First-principles data

Sr3SbBr3 (Pm-3m) | DFT-r2SCAN | ρ 3.892 g/cm^3 | nearest-neighbor distance averaged over all atoms 3.217 angstrom | lattice parameter a 6.434 angstrom | mean bond length between the Sb site and its 6 nearest neighbours 3.217 angstrom
Ag2ZnSiSSe3 (Cm) | DFT-r2SCAN | mean bond length between the Zn site and its 4 nearest neighbours 2.457 angstrom
CsLiMnTe₂ (I-4m2), ε_biax = +0.8% in the (001) plane | DFT-HSE06 (remark: not the ground state) | total magnetic moment per atom 1.0 μB/atom
C₃Si (Pmma) | DFT-HSE06 (remark: without LO-TO splitting) | highest optical phonon frequency at Γ 1165 1/cm